Computed values

orthorhombic NdMnSi2 (Cmcm, no. 63)
functional: r²SCAN
volume: 19 Å^3/atom